Simulation summary

| compound | space group | functional | volume [Å³ per atom] |
|---|---|---|---|
| Rb2Zn(CO3)2 | R-3m | DFT (r2SCAN) | 13.1 |